Simulation summary

Task: estimate the r²SCAN+U result for monoclinic FePO4·2H2O.
Answer: highest lattice vibrational frequency 3556 1/cm, highest LO phonon frequency at Γ 3556 1/cm, average phonon frequency ⟨ω⟩ 870 1/cm, θD (from mean phonon frequency) 1670 K, largest gap in the vibrational density of states (VDOS) 1475 1/cm and zero-point energy (ZPE) 161.9 meV per atom

Q: What does r²SCAN+rVV10 give for I2O6S in C2/c, monoclinic (remark: without LO-TO splitting)?
A: The top zone-centre optical mode is 1087 1/cm.

Task: estimate the r²SCAN+SOC result for Tl2ZrS3 (thallium zirconium sulfide) in P21/m, monoclinic (remark: The undoped crystal's own electrons and holes change the coefficient by 10 μV/K or more up to 10¹⁸ per cm³ at 900 K, and the second set's often at heavier doping and lower temperature too. Those values hang on the gap, and on giving electrons and holes the same relaxation time. r2SCAN usually makes a gap too narrow. HSE06 gives these bands a gap of 1.31 eV).
Answer: S_undoped(600 K) with DOS scattering 824 uV/K and S_undoped(900 K) with DOS scattering 547 uV/K

Task: estimate the HSE06+SOC result for free carriers (electrons) in SnNb3S6 (tin niobium sulfide) in P6322, hexagonal.
Answer: Seebeck coefficient S at T = 900 K and doping concentration 1e+18 cm⁻³ 33 uV/K, Seebeck coefficient S at T = 900 K and doping concentration 1e+19 cm⁻³ 33 uV/K, Seebeck coefficient S at T = 900 K and doping concentration 1e+20 cm⁻³ 34 uV/K and Seebeck coefficient S at T = 900 K and doping concentration 1e+21 cm⁻³ 42 uV/K